With r2SCANh, we obtain for monoclinic Bi8Sr8O19 [P2_1/m] a magnetization M of 0.00 Bohr magnetons per atom.